Simulation summary

r2SCAN+rVV10 predicts that the (110) surface of ZrRuH3 (space group Pm-3m) has a surface energy of 0.25 J/m2. r2SCAN meta-GGA gives the (30-31) hexagonal B2 Ca1 Rh3 surface (space group #191) a surface energy of 1.97 J/m2. r2SCAN+rVV10 gives the (0 0 1) monoclinic Os1 S16 W7 surface (space group #8) (another termination) a surface energy of 0.19 J/m2. r2SCAN+rVV10 gives a (11-26)-oriented surface of rhombohedral dithallium trisulfide (Tl2S3) (space group #166) (remark: perhaps lowered by a distortion) a surface energy of 0.37 J/m2. r2SCAN meta-GGA predicts that the (11-20) surface of Hg5SeS4 (space group R3m) has a surface energy of 0.23 J/m2. r2SCAN+rVV10 gives the (1 2 0) tetragonal Cd5 Se4 Te1 surface (space group #82) a surface energy of 0.45 J/m2. r2SCAN meta-GGA predicts that the (01-12) trigonal Ag3 In2 surface (space group #164) has a surface energy of 0.83 J/m2. r2SCAN+rVV10 gives the (0001) surface of W7MoS16 (space group R3m) a surface energy of 0.19 J/m2. r2SCAN+rVV10 predicts that the (1 0 1) tetragonal Ba1 Ge1 Li2 O4 surface (space group #121) (remark: perhaps lowered by a distortion) has a surface energy of 0.89 J/m2. r2SCAN+rVV10 predicts that the (21-30) surface of YPt2Sn (space group P63/mmc) has a surface energy of 1.67 J/m2. r2SCAN meta-GGA predicts that the (01-12) rhombohedral Ca2 Li1 Pd3 surface (space group #166) has a surface energy of 0.94 J/m2. r2SCAN+rVV10 predicts that the (1 1 0) tetragonal Be1 O2 Zn1 surface (space group #122) has a surface energy of 1.54 J/m2. r2SCAN+rVV10 gives the (1 0 0) triclinic Na6 O24 P4 Si2 Zn1 Zr3 surface (space group #1) a surface energy of 0.95 J/m2. r2SCAN meta-GGA predicts that the (2 1 0) cubic Au1 Nb6 Rh1 surface (space group #200) has a surface energy of 2.50 J/m2. r2SCAN meta-GGA predicts that the (0 0 1) monoclinic Ca1 F4 Mg1 surface (space group #14) has a surface energy of 0.74 J/m2. r2SCAN meta-GGA gives the (2 0 -1) monoclinic Ag2 Ge1 Hg1 S2 Se2 surface (space group #5) (remark: perhaps lowered by a distortion) a surface energy of 0.31 J/m2. r2SCAN meta-GGA gives the (0 1 0) olivine-type NaHoGeO4 surface a surface energy of 0.99 J/m2. r2SCAN meta-GGA predicts that the (1 0 0) monoclinic Mg7 O24 Si8 surface (space group #12) (remark: perhaps lowered by a distortion) has a surface energy of 1.25 J/m2. r2SCAN+rVV10 predicts that the (1 0 3) tetragonal Co1 Nd2 Sb4 surface (space group #115) has a surface energy of 1.05 J/m2. r2SCAN meta-GGA predicts that the (1 1 0) orthorhombic Ga1 Rh1 Ta1 surface (space group #62) has a surface energy of 2.11 J/m2. r2SCAN+U+rVV10 predicts that the (1 1 -1) triclinic La1 Ni4 O12 Sb3 surface (space group #1) has a surface energy of 1.36 J/m2. r2SCAN+rVV10 gives the (1 1 0) tetragonal N2 Nb1 Sc1 surface (space group #123) a surface energy of 1.66 J/m2. r2SCAN+rVV10 predicts that the (1 1 1) monoclinic Br2 Hf1 Se2 surface (space group #12) has a surface energy of 0.24 J/m2. r2SCAN+rVV10 predicts that the (100) surface of Hg5Ga2Se8 (space group I-4m2) has a surface energy of 0.37 J/m2. r2SCAN+rVV10 gives the (1 0 1) beta-sodium vanadium trioxide surface (space group #62) (remark: perhaps lowered by a distortion) a surface energy of 0.54 J/m2. r2SCAN meta-GGA gives the (1 0 3) tetragonal Ni2 P2 Tb1 surface (space group #139) (treated as non-magnetic) a surface energy of 1.10 J/m2. r2SCAN meta-GGA gives the (-1 1 1) triclinic Bi1 Cu8 Ga7 O16 surface (space group #1) (remark: may be polar) a surface energy of 0.70 J/m2. r2SCAN meta-GGA gives the (2 1 -1) monoclinic Pd5 Se1 surface (space group #12) a surface energy of 0.85 J/m2. r2SCAN meta-GGA predicts that the (1 1 1) orthorhombic Al3 La2 Si1 surface (space group #25) has a surface energy of 1.06 J/m2. r2SCAN meta-GGA predicts that the (1 1 -1) monoclinic Hf4 N1 O1 surface (space group #14) has a surface energy of 2.16 J/m2. r2SCAN meta-GGA gives the (0 0 1) monoclinic Ca1 O10 S3 surface (space group #14) a surface energy of 0.17 J/m2. r2SCAN meta-GGA predicts that the (110) surface of TaMn (space group Pm-3m) (no spin) has a surface energy of 3.32 J/m2.